DFT results

Compound & Symmetry & System & Functional & Remark & Result \\
\hline
gas-phase reaction Fe(C5Me5)2 → Fe(C5Me5) + C5Me5 & - & - & r2SCAN-D4//PBE0-D3(BJ) & not checked against measurements; the functionals disagree widely & DH_298 (bond dissociation enthalpy) 457.0 kJ/mol \\
gas-phase reaction SnMe3(OEt) → SnMe3(OH) + C2H4 & - & - & ωB97M(2)//PBE0-D3(BJ) & not checked against measurements & ΔH‡ (298 K), one step 256.2 kJ/mol \\
YPdPb & P-62m & r2SCAN structure & r2SCAN + Boltzmann transport with a constant mean free path & this method missed its lab check; so anisotropic that a polycrystal's value can lie far from the mean & apparent carrier concentration from the magnitude of the mean Hall coefficient at 295 K 0.707 ×10²² cm⁻³; Hall mobility μ$_H$ at 295 K per nanometer of mean free path 3.35 cm²/(V s) \\
substrate-free 1L h-BN with one adsorbed K atom & - & - & HSE06 & the electrons may not be bound; such values missed their lab check & donor level (0/+) above E$_v$ 3.22 eV; absolute (+1/0) transition level (vacuum level = 0) -3.34 eV \\
complexation equilibrium [Pb(HO$_2$)(H$_2$O)$_4$]⁺ + HO$_2$⁻ ⇄ [Pb(HO$_2$)(H$_2$O$_2$)(OH)] + 3 H$_2$O in water & - & ligand, in any protonation state: peroxide & ωB97M-V/SMD//B3LYP-D4 with no outer waters & this method missed its lab check; the method's mean absolute error on like measurements is 8.1 log units & base-10 logarithm of the binding constant K at 25 °C 11.7; Δ$_r$G° at 25 °C -66.5 kJ/mol \\
elementary step CH$_2$CH* + O* → C$_2$H$_2$* + OH* on Ir(211) & - & - & harmonic transition-state theory on rev-vdW-DF2 & this method missed its lab check on barriers & 200 °C forward rate constant per site at unit coverages, log10(k/s⁻¹) -6.0; 300 °C forward rate constant per site at unit coverages, log10(k/s⁻¹) -2.7; 400 °C forward rate constant per site at unit coverages, log10(k/s⁻¹) -0.5; log10 of the reverse reaction rate per site in s⁻¹ at unit coverages and 300 °C -3.7 \\
AlN & P6$_3$mc & ordered alloy with phosphorus at a site fraction x = 1/8 on the nitrogen sublattice, B4 parent lattice, cell formula Al$_8$N$_7$P, cell symmetry P3m1, total charge 0, shear plane (10-10), shear direction [-12-10], all other stresses zero & r2SCAN & on a k-mesh that may miss the band edges & calculated band gap at 0% shear strain (highest occupied to lowest unoccupied level, zero if the dopant adds carriers) 3.04 eV; calculated band gap at 1.4% shear strain (highest occupied to lowest unoccupied level, zero if the dopant adds carriers) 2.97 eV; calculated band gap at 3.5% shear strain (highest occupied to lowest unoccupied level, zero if the dopant adds carriers) 2.87 eV; calculated band gap at 7% shear strain (highest occupied to lowest unoccupied level, zero if the dopant adds carriers) 2.68 eV; calculated band gap at 10.5% shear strain (highest occupied to lowest unoccupied level, zero if the dopant adds carriers) 2.49 eV; calculated band gap at 14% shear strain (highest occupied to lowest unoccupied level, zero if the dopant adds carriers) 2.33 eV \\
antipolar o-Hf$_{0.5}$Zr$_{0.5}$O$_2$ (Pbca) containing 3.12% Gd and 3.12% Ga on a cation basis plus compensating V_O on 1.56% of the O sublattice & - & no applied stress, one SQS realization with cell contents Hf$_{15}$Zr$_{15}$GdGaO$_{63}$ & r2SCAN+rVV10 & not checked against measurements; 4f levels left out & calculated electronic band gap (counting any defect levels) 4.2 eV \\
a-InGaZnO$_4$ cooled at a rate of 270 × 10¹² K/s & - & Ga atom (with a share of the trapped electrons; neighbours O at 1.86, 1.91 and 2.17 Å; nearest metal Ga at 2.53 Å; 2.53 Å from the defect) at interstitial H (charge -1; as a hydroxyl; nearest metals Zn at 2.4 Å, Zn at 2.5 Å, Ga at 2.5 Å, Zn at 2.9 Å and Zn at 3.1 Å) & r2SCAN & a learned potential made the glass; metals trap two of the electrons, and in HSE06 such forms are almost never as stable as charge +1 & additional s electron count in the atom's sphere compared with its defect-free value 0.17 \\
ZrO$_2$:Ga (Pca2₁, 6.25% cation-site substitution, 1.56% of O sites vacant for charge balance) & - & one Zr$_{30}$Ga$_2$O$_{63}$ quasi-random supercell as a single-domain (001) film, equibiaxial strain of +2%, Voigt axes set with 1 on the long axis and 3 on the polarization vector counted from the fluorite structure & r2SCAN & not checked against measurements; the polar phase is strongly distorted & elastic stiffness coefficient c11 (Voigt notation) 198 GPa; elastic stiffness coefficient c22 (Voigt notation) 342 GPa; elastic stiffness coefficient c33 (Voigt notation) 351 GPa; elastic stiffness coefficient c23 (Voigt notation) 113 GPa; elastic stiffness coefficient c13 (Voigt notation) 65 GPa; elastic stiffness coefficient c12 (Voigt notation) 56 GPa \\
the reaction SiClCH2CHCH2* → SiCH2CHCH2* + Cl* on Si-terminated MnP-type RhSi(011) (axes b < a < c) & - & - & harmonic transition-state theory on RPBE//rev-vdW-DF2 & - & log10 of the forward rate coefficient in s⁻¹ at 200 °C 12.4; log10 of the forward rate coefficient in s⁻¹ at 300 °C 12.6; log10 of the forward rate coefficient in s⁻¹ at 400 °C 12.8; log10 of the reverse reaction rate per site in s⁻¹ at unit coverages and 300 °C 6.9 \\
the gas-phase reaction ZnCl(OCH2CF3) → ZnCl + OCH2CF3 & - & - & a collision-limit estimate on r2SCAN-D4//PBE0-D3(BJ) & not checked against measurements & upper-limit estimate of log10(k$_∞$ / s⁻¹) at T = 200 °C -19.4; upper-limit estimate of log10(k$_∞$ / s⁻¹) at T = 300 °C -12.7; upper-limit estimate of log10(k$_∞$ / s⁻¹) at T = 400 °C -8.0 \\